{"formula": "diamond cubic silicon", "case": "(In_Si + C_i) complex, charge 0, spin 1/2, about Cs symmetry, nucleus: Si with 4 Si at 2.33 to 2.36 Å, 3.16 Å from the atom with the most spin, mean of 2 alike", "xc": "DFT-HSE06", "remark": "sensitive to the k-mesh", "Voronoi spin population of the atom [electrons]": 0.036, "PAW-sphere s spin population of the atom [electrons]": 0.004, "p-orbital spin population in the atom's PAW sphere [electrons]": 0.013, "atomic d spin population ρd (PAW sphere) [electrons]": 0.001}